First-principles data

Stillinger-Weber (force field) predicts that orthorhombic Hg2 S1 Se2 Te1 Zn2 (Amm2, No. 38) has a polycrystalline shear modulus in the Voigt-Reuss-Hill approximation of 25.08 GPa, an isotropic Young's modulus in the Voigt–Reuss–Hill (VRH) scheme of 66.63 GPa, a Poisson's ratio (Hill) of 0.328, an isotropic aggregate V_P of 3.799 km/s, a shear sound speed (polycrystalline) of 1.921 km/s and a Θ_D (elastic) of 216.6 K. r²SCAN predicts that chalcopyrite CuGaS2 (I-42d) has a polycrystalline shear modulus in the Voigt-Reuss-Hill approximation of 38.11 GPa, an isotropic Young's modulus in the Voigt–Reuss–Hill (VRH) scheme of 99.65 GPa, an elastic constant C11 of 116.7 GPa, an elastic constant C12 of 69.48 GPa and an elastic constant C13 of 71.29 GPa. MACE-MPA-0 (machine-learned potential) gives tetragonal Ag1 Au1 Cu4 Y6 (I4/mmm, No. 139) a polycrystalline shear modulus in the Voigt-Reuss-Hill approximation of 34.19 GPa, an isotropic Young's modulus in the Voigt–Reuss–Hill (VRH) scheme of 88.34 GPa, an elastic constant C11 of 118.2 GPa, an elastic constant C12 of 43.72 GPa, an elastic constant C13 of 51.09 GPa and an elastic constant C33 of 108.7 GPa. PET-OMat-S (machine-learned potential) predicts that tetragonal Al3 Fe2 Ir1 (P4/mmm, No. 123) has a polycrystalline shear modulus in the Voigt-Reuss-Hill approximation of 103.9 GPa, an isotropic Young's modulus in the Voigt–Reuss–Hill (VRH) scheme of 262.5 GPa, an elastic constant C11 of 288.9 GPa, an elastic constant C12 of 125.5 GPa, an elastic constant C13 of 139.9 GPa and an elastic constant C33 of 276.2 GPa. PET-OMAD-S (machine-learned potential) gives trigonal Cs1 K5 Sb2 (P3m1, No. 156) a polycrystalline shear modulus in the Voigt-Reuss-Hill approximation of 6.66 GPa, an isotropic Young's modulus in the Voigt–Reuss–Hill (VRH) scheme of 16.80 GPa, an elastic constant C11 of 22.14 GPa, an elastic constant C12 of 9.64 GPa, an elastic constant C13 of 4.29 GPa and an elastic constant C33 of 24.82 GPa. MACE-MPA-0 (machine-learned potential) predicts that monoclinic As1 Br1 Cl2 Zn3 (Pm, No. 6) has a polycrystalline shear modulus in the Voigt-Reuss-Hill approximation of 12.38 GPa, an isotropic Young's modulus in the Voigt–Reuss–Hill (VRH) scheme of 31.47 GPa, a Poisson's ratio (Hill) of 0.271, an isotropic aggregate V_P of 3.331 km/s, a shear sound speed (polycrystalline) of 1.867 km/s and a Θ_D (elastic) of 203.3 K. PET-OMat-S (machine-learned potential) predicts that Ti3HfCN3 (P4/mmm) has a polycrystalline shear modulus in the Voigt-Reuss-Hill approximation of 162.5 GPa, an isotropic Young's modulus in the Voigt–Reuss–Hill (VRH) scheme of 401.3 GPa, an elastic constant C11 of 531.0 GPa, an elastic constant C12 of 127.5 GPa, an elastic constant C13 of 119.3 GPa and an elastic constant C33 of 477.2 GPa. MACE-MPA-0 (machine-learned potential) predicts that orthorhombic Bi2 Cd1 Mg1 Na1 Rb1 (Pmm2, No. 25) has a polycrystalline shear modulus in the Voigt-Reuss-Hill approximation of 7.52 GPa, an isotropic Young's modulus in the Voigt–Reuss–Hill (VRH) scheme of 19.60 GPa, a Poisson's ratio (Hill) of 0.304, an isotropic aggregate V_P of 2.248 km/s, a shear sound speed (polycrystalline) of 1.194 km/s and a Θ_D (elastic) of 121.7 K. MACE-MPA-0 (machine-learned potential) predicts that RbMg4PAs2 (P4/mmm) (on the lattice of CsMg4PAs2) has a polycrystalline shear modulus in the Voigt-Reuss-Hill approximation of 8.83 GPa, an isotropic Young's modulus in the Voigt–Reuss–Hill (VRH) scheme of 22.27 GPa, an elastic constant C11 of 55.73 GPa, an elastic constant C12 of 9.25 GPa, an elastic constant C13 of -0.12 GPa and an elastic constant C33 of 24.36 GPa. r2SCAN+D3(BJ) gives rhombohedral Sb2 Te1 Zn1 (R3m, No. 160) a polycrystalline shear modulus in the Voigt-Reuss-Hill approximation of 19.78 GPa, an isotropic Young's modulus in the Voigt–Reuss–Hill (VRH) scheme of 50.01 GPa, an elastic constant C11 of 77.39 GPa, an elastic constant C12 of 30.19 GPa, an elastic constant C13 of 18.43 GPa and an elastic constant C33 of 45.02 GPa. SevenNet-l3i5 (machine-learned potential) predicts that monoclinic Ni4 Sb1 Sn3 (C2/c, No. 15) has a polycrystalline shear modulus in the Voigt-Reuss-Hill approximation of 33.62 GPa, an isotropic Young's modulus in the Voigt–Reuss–Hill (VRH) scheme of 91.87 GPa, a frequency of the highest optical mode at Γ in the computed cell of 255.8 cm^-1, a relative energy E_rel (reference: Pmm2 ordering) of -4.466 meV per atom, a Poisson's ratio (Hill) of 0.366 and an isotropic aggregate V_P of 4.331 km/s. MACE-MPA-0 (machine-learned potential) gives La3CoO (Pm-3m) a polycrystalline shear modulus in the Voigt-Reuss-Hill approximation of 21.54 GPa, an isotropic Young's modulus in the Voigt–Reuss–Hill (VRH) scheme of 57.21 GPa, an elastic constant C11 of 88.14 GPa, an elastic constant C12 of 39.14 GPa, an elastic constant C44 of 19.76 GPa and a Poisson's ratio (Hill) of 0.328. EAM (force field) predicts that orthorhombic Co1 Ni2 (Cmcm, No. 63) has a polycrystalline shear modulus in the Voigt-Reuss-Hill approximation of 77.66 GPa, an isotropic Young's modulus in the Voigt–Reuss–Hill (VRH) scheme of 203.6 GPa, a Poisson's ratio (Hill) of 0.311, an isotropic aggregate V_P of 5.644 km/s, a shear sound speed (polycrystalline) of 2.956 km/s and a Θ_D (elastic) of 442.9 K. PET-MAD-S 1.6 (machine-learned potential) gives monoclinic S5 Tl2 (C2/m, No. 12) a polycrystalline shear modulus in the Voigt-Reuss-Hill approximation of 8.89 GPa, an isotropic Young's modulus in the Voigt–Reuss–Hill (VRH) scheme of 23.76 GPa, a Poisson's ratio (Hill) of 0.336, an isotropic aggregate V_P of 2.578 km/s, a shear sound speed (polycrystalline) of 1.281 km/s and a Θ_D (elastic) of 146.5 K. GGA-PBEsol predicts that tetragonal B2 Ge1 Mg1 N4 (I-42m, No. 121) has a polycrystalline shear modulus in the Voigt-Reuss-Hill approximation of 142.8 GPa, an isotropic Young's modulus in the Voigt–Reuss–Hill (VRH) scheme of 359.4 GPa, an elastic constant C11 of 353.7 GPa, an elastic constant C12 of 188.9 GPa and an elastic constant C13 of 172.9 GPa. PET-OMat-S (machine-learned potential) predicts that Co5Mn3 (Pmm2) has a polycrystalline shear modulus in the Voigt-Reuss-Hill approximation of 115.1 GPa, an isotropic Young's modulus in the Voigt–Reuss–Hill (VRH) scheme of 241.7 GPa, a Poisson's ratio (Hill) of 0.050, an isotropic aggregate V_P of 5.226 km/s, a shear sound speed (polycrystalline) of 3.596 km/s and a Θ_D (elastic) of 528.6 K. MACE-MPA-0 (machine-learned potential) predicts that hexagonal C1 In1 N2 Ti4 (P-6m2, No. 187) has a polycrystalline shear modulus in the Voigt-Reuss-Hill approximation of 103.9 GPa, an isotropic Young's modulus in the Voigt–Reuss–Hill (VRH) scheme of 266.4 GPa, an elastic constant C11 of 377.8 GPa, an elastic constant C12 of 130.3 GPa, an elastic constant C13 of 116.9 GPa and an elastic constant C33 of 353.9 GPa. PET-OMAD-S (machine-learned potential) predicts that tetragonal Ge2 La1 Ta2 (I4/mmm, No. 139) has a polycrystalline shear modulus in the Voigt-Reuss-Hill approximation of 48.17 GPa, an isotropic Young's modulus in the Voigt–Reuss–Hill (VRH) scheme of 126.4 GPa, an elastic constant C11 of 157.6 GPa, an elastic constant C12 of 141.9 GPa, an elastic constant C13 of 55.09 GPa and an elastic constant C33 of 195.7 GPa. SevenNet-0+D3(BJ) (machine-learned potential) gives monoclinic As1 F1 O1 (P21/c, No. 14) a polycrystalline shear modulus in the Voigt-Reuss-Hill approximation of 9.03 GPa, an isotropic Young's modulus in the Voigt–Reuss–Hill (VRH) scheme of 22.73 GPa, a relative total energy (P21 phase taken as zero) of -17.91 meV per atom and a Poisson's ratio (Hill) of 0.259. SG4 gives trigonal Bi1 Ga1 H1 Rb1 (P3m1, No. 156) a polycrystalline shear modulus in the Voigt-Reuss-Hill approximation of 13.12 GPa, an isotropic Young's modulus in the Voigt–Reuss–Hill (VRH) scheme of 33.02 GPa, an elastic constant C11 of 58.50 GPa, an elastic constant C12 of 20.98 GPa, an elastic constant C13 of 10.92 GPa and an elastic constant C33 of 24.67 GPa. PET-MAD-S 1.6 (machine-learned potential) gives orthorhombic Mo5 Ti3 (Pbam, No. 55) a polycrystalline shear modulus in the Voigt-Reuss-Hill approximation of 63.45 GPa, an isotropic Young's modulus in the Voigt–Reuss–Hill (VRH) scheme of 169.5 GPa, a relative total energy (Cmmm phase taken as zero) of 40.66 meV per atom, a Poisson's ratio (Hill) of 0.336, an isotropic aggregate V_P of 5.633 km/s and a shear sound speed (polycrystalline) of 2.802 km/s. MACE-MPA-0 (machine-learned potential) gives monoclinic As3 Mg2 P1 Sn2 (Pm, No. 6) a polycrystalline shear modulus in the Voigt-Reuss-Hill approximation of 14.32 GPa, an isotropic Young's modulus in the Voigt–Reuss–Hill (VRH) scheme of 39.23 GPa, a frequency of the highest optical mode at Γ in the computed cell of 400.6 cm^-1, a relative energy E_rel (reference: C2 ordering) of 22.87 meV per atom, a Poisson's ratio (Hill) of 0.369 and an isotropic aggregate V_P of 4.125 km/s. PET-OMat-S (machine-learned potential) predicts that InAl4NSb4 (I-4) (at 1 GPa) has a polycrystalline shear modulus in the Voigt-Reuss-Hill approximation of 29.02 GPa, an isotropic Young's modulus in the Voigt–Reuss–Hill (VRH) scheme of 75.72 GPa, an elastic constant C11 of 96.86 GPa, an elastic constant C12 of 44.97 GPa, an elastic constant C13 of 50.50 GPa and an elastic constant C33 of 96.03 GPa. SevenNet-l3i5 (machine-learned potential) gives Pb2Zr3O8 (C2/m) a polycrystalline shear modulus in the Voigt-Reuss-Hill approximation of 27.95 GPa, an isotropic Young's modulus in the Voigt–Reuss–Hill (VRH) scheme of 72.98 GPa, a Poisson's ratio (Hill) of 0.306, an isotropic aggregate V_P of 3.973 km/s, a shear sound speed (polycrystalline) of 2.102 km/s and a Θ_D (elastic) of 274.9 K.